1. Co2Ni3Ir (#65): DFT-r2SCAN principal component of the electric field gradient at the cobalt site -2.81 ×10²¹ V/m², η of the EFG at Co 0.47, magnitude of C_Q(Co) 28.6 MHz, highest-frequency Co NQR line 5.98 MHz